r2SCAN+rVV10 gives Al4Ge3SiSe4 (Pm) a computed bandgap energy of 1.19 eV.

r²SCAN gives FePd2Au (P4/mmm) a B0 of 176 GPa.

r²SCAN gives a (0 0 1)-oriented KBa3La4V8O24 surface (P4/mmm) a surface formation energy of 1.07 J/m^2.

r2SCAN+U predicts that Co3ZrO5 (Cm) has an average volume per atom of 11.1 Å³/atom.